Compound	System	Method	Remark	Average inverse relaxation time for phonon-defect scattering at 2 THz [ns⁻¹]	Average inverse relaxation time for phonon-defect scattering at 3 THz [ns⁻¹]	Average inverse relaxation time for phonon-defect scattering at 4 THz [ns⁻¹]	Average inverse relaxation time for phonon-defect scattering at 6 THz [ns⁻¹]	Average inverse relaxation time for phonon-defect scattering at 8 THz [ns⁻¹]	Average inverse relaxation time for phonon-defect scattering at 12 THz [ns⁻¹]
3C-silicon carbide	F incorporated on the C sublattice, off-centre F configuration, q = +1, n_def = 1 × 10^20 cm^-3, phonon–electron scattering omitted	r2SCAN + T-matrix and Boltzmann transport	this method missed its lab check on dopants that give free carriers; the defect's scattering is probably a little low; its structure depends on the supercell's size	0.50	3.8	25	300	130	110